Computed values

Formula & Symmetry & System & Functional & Shortest Na–Ga bond length, q = +1 [Å] \\
\hline
cubic ordered Ga0.25Al0.75P & P-43m & Na in an interstitial position, chemically ordered alloy & DFT-HSE06 & 2.56 \\